{"compound": "AlBN2", "space_group": "P-6m2, hexagonal", "method": "LDA", "remark": "doubtful: it includes the strain energy of another functional's geometry", "energy of formation [eV/atom]": -0.74}